- HfZrMoRh (P4mm), at 6 GPa: mBEEF DOS near EF (about ±0.2 eV) 0.798 states/eV per atom, avg. Fermi velocity vF 3.445 10⁵ m/s
- CrNi2Ag (P4/mmm), at 10 GPa: HSE06 DOS near EF (about ±0.2 eV) 0.502 states/eV per atom, avg. Fermi velocity vF 4.488 10⁵ m/s
- hexagonal molybdenum phosphide, +1.2% shear strain between [11-20] and [0001]: WC DOS near EF (about ±0.2 eV) 0.407 states/eV per atom, avg. Fermi velocity vF 6.020 10⁵ m/s
- LaAg3Al (Cm): HSE06 DOS near EF (about ±0.2 eV) 0.384 states/eV per atom
- ordered TaW0.5Mo0.5 (Fm-3m): PBEsol (remark: doubtful) DOS near EF (about ±0.2 eV) 0.694 states/eV per atom, avg. Fermi velocity vF 6.898 10⁵ m/s
- La2PdZnAs2O2 (P-4m2), +0.8% uniaxial strain along [100]: HSEsol+SOC DOS near EF (about ±0.2 eV) 0.329 states/eV per atom, E_strain 0.433 meV per atom, σ (uniaxial, tension positive) 0.931 GPa
- Ge2Sn4SiC (Amm2), +1.6% uniaxial strain along [100], other dimensions held: HSE06 DOS near EF (about ±0.2 eV) 0.112 states/eV per atom, E_strain 1.983 meV per atom, σ (uniaxial, tension positive) 1.595 GPa
- GaAlNAs (P3m1): r²SCAN+D3(BJ)-ATM DOS near EF (about ±0.2 eV) 0.113 states/eV per atom, polarization-averaged intraband plasma energy 2.265 eV, ħω_p,ab 2.453 eV, unscreened plasma frequency along c 1.833 eV, (ρλ)_avg over directions 51.71 10⁻¹⁶ Ω m², (ρλ)_ab 41.41 10⁻¹⁶ Ω m²
- WV2C3 (Amm2): r²SCAN DOS near EF (about ±0.2 eV) 0.470 states/eV per atom, spin polarization ratio near the Fermi energy -27.06 %, largest local magnetic moment (spin contribution) 0.548 Bohr magnetons, polarization-averaged intraband plasma energy 3.709 eV, (ρλ)_avg over directions 12.74 10⁻¹⁶ Ω m²
- Ca2Rh3Ni (R-3m), +2% uniaxial strain along [1-100]: r²SCAN DOS near EF (about ±0.2 eV) 0.815 states/eV per atom, E_strain 2.921 meV per atom, σ (uniaxial, tension positive) 2.819 GPa
- NiAgAl (Cmcm): r²SCAN (remark: doubtful: it relaxed to a cell whose proportions differ from the given one's by over 8%) DOS near EF (about ±0.2 eV) 0.373 states/eV per atom, G_VRH 39.25 GPa, Hill-averaged Young's modulus 103.4 GPa, ν_VRH 0.318, aggregate compressional wave velocity VP 4.439 km/s, speed of sound (shear waves, polycrystal) 2.295 km/s
- HfPd2 (P6/mmm): HISS DOS near EF (about ±0.2 eV) 0.673 states/eV per atom, avg. Fermi velocity vF 5.765 10⁵ m/s
- MoRuHg (I4mm): r²SCAN DOS near EF (about ±0.2 eV) 0.724 states/eV per atom, avg. Fermi velocity vF 4.170 10⁵ m/s
- V2Sn (I4/mmm): LDA DOS near EF (about ±0.2 eV) 0.643 states/eV per atom, avg. Fermi velocity vF 3.420 10⁵ m/s
- MgPd2As (Fm-3m): HSE06 DOS near EF (about ±0.2 eV) 0.279 states/eV per atom, avg. Fermi velocity vF 8.522 10⁵ m/s
- TlInS (Cmcm), -2.4% biaxial strain in the (001) plane, other dimensions held: HSE06 DOS near EF (about ±0.2 eV) 0.145 states/eV per atom, E_strain 7.777 meV per atom, average of the two in-plane principal stresses (tension taken as positive) -1.882 GPa
- hcp Au (P63/mmc), -0.5% uniaxial strain along [11-20]: HSE12s DOS near EF (about ±0.2 eV) 0.257 states/eV per atom, avg. Fermi velocity vF 14.63 10⁵ m/s
- TaCo3S4 (P-43m): PBEsol+SOC (remark: not the ground state) DOS near EF (about ±0.2 eV) 0.767 states/eV per atom, largest local magnetic moment (spin contribution) 1.806 Bohr magnetons, maximum magnitude of the site-projected orbital moment 0.136 Bohr magnetons
- Mo2ZrCN2 (P3m1), on the lattice of Hf2ZrCN2: PBEsol DOS near EF (about ±0.2 eV) 0.637 states/eV per atom
- Mn3Co4Ge (I4/mmm): HSE06 DOS near EF (about ±0.2 eV) 0.363 states/eV per atom, spin polarization ratio near the Fermi energy -26.01 %, largest local magnetic moment (spin contribution) 3.858 Bohr magnetons
- Co2LiSn (Fm-3m), on the lattice of Co2FeSn: r²SCAN+SOC DOS near EF (about ±0.2 eV) 0.529 states/eV per atom, largest local magnetic moment (spin contribution) 0.007 Bohr magnetons
- W2Mo3 (R-3m): MS1 DOS near EF (about ±0.2 eV) 0.498 states/eV per atom
- TiRh2Li (P4/mmm), on the lattice of TiRh2Zn: r²SCAN+rVV10 DOS near EF (about ±0.2 eV) 0.420 states/eV per atom, avg. Fermi velocity vF 5.727 10⁵ m/s
- PtCoO2 (R-3m): r²SCAN (remark: doubtful: the average over energy may be far from the value at the Fermi level itself, and can even change the other way) DOS near EF (about ±0.2 eV) 0.112 states/eV per atom
- NbCr2C2 (R-3m): r²SCAN DOS near EF (about ±0.2 eV) 0.902 states/eV per atom
- PtNi4Al5 (P4/mmm): HSE06 DOS near EF (about ±0.2 eV) 0.299 states/eV per atom
- YAuZn2Ge (I4mm): AM05 DOS near EF (about ±0.2 eV) 0.302 states/eV per atom
- Si3Sn (I4/mmm): optB88-vdW DOS near EF (about ±0.2 eV) 0.498 states/eV per atom, avg. Fermi velocity vF 13.29 10⁵ m/s
- Fe2GaV (Fm-3m), -1.5% biaxial strain in the (001) plane: WC DOS near EF (about ±0.2 eV) 0.164 states/eV per atom, avg. Fermi velocity vF 2.101 10⁵ m/s
- theta-TaN (P-6m2), -0.75% biaxial strain in the (10-10) plane: r²SCAN DOS near EF (about ±0.2 eV) 0.026 states/eV per atom, E_strain 3.144 meV per atom, average of the two in-plane principal stresses (tension taken as positive) -6.356 GPa
- Au2HgGeTe4 (I-42m), on the lattice of Au2HgSiTe4: PBEsol DOS near EF (about ±0.2 eV) 0.155 states/eV per atom
- SnSeTe (C2/m), on the lattice of PtSeTe: PBEsol+SOC DOS near EF (about ±0.2 eV) 0.326 states/eV per atom